Calculated properties

- gaseous AlF(NH2), name: amidofluoroaluminium: binary-encounter-Bethe (BEB) theory on G0W0 levels//ωB97X-D3(BJ) (remark: not checked against measurements) position of the maximum in the electron ionisation cross-section 78 eV
- gaseous AlMe3(PH3), name: trimethyl(phosphine)aluminium: binary-encounter-Bethe (BEB) theory on G0W0 levels//ωB97X-D3(BJ) (remark: not checked against measurements) position of the maximum in the electron ionisation cross-section 64 eV
- gaseous CHBrI2, name: bromodiiodomethane: binary-encounter-Bethe (BEB) theory on G0W0 levels//ωB97X-D3(BJ) (remark: not checked against measurements) position of the maximum in the electron ionisation cross-section 57 eV
- gaseous BF2Cl, name: chlorodifluoroborane: binary-encounter-Bethe (BEB) theory on G0W0 levels//ωB97X-D3(BJ) (remark: not checked against measurements) position of the maximum in the electron ionisation cross-section 94 eV
- gaseous ZnMe(iPr), name: isopropyl(methyl)zinc: binary-encounter-Bethe (BEB) theory on G0W0 levels//ωB97X-D3(BJ) (remark: not checked against measurements) position of the maximum in the electron ionisation cross-section 76 eV
- gaseous Se(NEtMe)2, name: bis(ethylmethylamido)selenium: binary-encounter-Bethe (BEB) theory on G0W0 levels//ωB97X-D3(BJ) (remark: not checked against measurements) position of the maximum in the electron ionisation cross-section 70 eV
- gaseous GaMe2(SH), name: dimethyl(sulfanyl)gallium: binary-encounter-Bethe (BEB) theory on G0W0 levels//ωB97X-D3(BJ) (remark: not checked against measurements) position of the maximum in the electron ionisation cross-section 68 eV
- gaseous BF3(py), name: trifluoro(pyridine)boron: binary-encounter-Bethe (BEB) theory on G0W0 levels//ωB97X-D3(BJ) (remark: not checked against measurements) position of the maximum in the electron ionisation cross-section 92 eV